Simulation summary

DFT-HSE06 gives B3 beryllium telluride a total magnetic moment per atom of 0.00 μB per atom.